DFT results

triclinic RbGaGeBrCl<sub>5</sub> [P1, No. 1] was studied in DFT-HSE06 (remark: doubtful: it includes the strain energy of another functional's geometry), where its energy of mixing from RbGaGeBr6 and RbGaGeCl6 in the P312 structure equals -3.039 meV/atom.